{"formula": "amorphous InGaZnO4", "case": "Zn atom (bonded to 4 O and 1 H; to 5 O without the defect; 2.21 Å from the defect) at an O vacancy holding one H (charge +1; as H on metal; the missing O was bonded to 2 In and 2 Zn; nearest metals In at 2.0 Å, Zn at 2.2 Å, Zn at 2.2 Å, In at 2.6 Å and Zn at 3.2 Å)", "xc": "r2SCAN", "remark": "such values missed their lab check; a learned potential made the glass", "⁶⁷Zn NMR quadrupolar coupling parameter C_Q [MHz]": 22.4, "EFG asymmetry parameter η": 0.16}
{"formula": "the gas-phase dissociation Ti(O)H2⁺ (rearranged) → Ti(O)H⁺ + H", "xc": "ωB97M-V//ωB97X-D3(BJ)", "remark": "not checked against measurements; unsure, as CCSD(T) disagrees", "ΔE_diss(0 K) [eV]": 3.32}